First-principles data

| Compound | System | Functional | Remark | log₁₀ of the net reaction rate per surface site (s⁻¹) at 150 °C, side reactions ignored | log₁₀ of the net reaction rate per surface site (s⁻¹) at 250 °C, side reactions ignored | log₁₀ of the net reaction rate per surface site (s⁻¹) at 350 °C, side reactions ignored |
|---|---|---|---|---|---|---|
| amorphous SiO2 with 4.1 OH per nm² | reaction O-H* + Hf(NMe2)4 → O-Hf(NMe2)3* + HNMe2 (Hf(NMe2)4 = tetrakis(dimethylamido)hafnium) at a full inhibitor layer of 1,2,4-triazole (bound by triazole + OH* → C2H2N3* + H2O; 3.4 per nm²), less one molecule per cell,, 1.45 nm² cell, gas at 10 Pa | transition-state theory on r2SCAN+rVV10 | not checked against measurements; from a constrained structure, not a true saddle; one patch of a glass that a learned potential made; the slab has a lower form; with estimated vibrations | 4.1 | 4.1 | 4.0 |